Simulation summary

[PET-OMat-S (machine-learned potential)] cubic NiMn3 (Pm-3m): cell volume per atom = 11.3 Å³/atom
[r²SCAN] AgSbSe2 (Pnma): cell volume per atom = 27.3 Å³/atom